Compound & Symmetry & Case & Functional & Remark & Isotropic component of the ¹⁷⁷Hf hyperfine tensor [MHz] & Axial hyperfine constant b of hafnium-177 with A∥ = a + 2b [MHz] \\
\hline
monoclinic HfO2 & P21/c & interstitial W, charge +1, spin 1/2, about C1 symmetry, nucleus: Hf with 7 O at 2.07 to 2.31 Å and 1 W at 2.59 Å, 2.59 Å from the atom with the most spin & DD-PBE0 on HSE06 geometries & hardly checked against measurements for such a metal; the isotropic part lacks core polarization & 3.81 & 1.24 \\